LiPr3Rh3 in #63 by r²SCAN (remark: 4f moments left out) -> net moment 0.0 μB per atom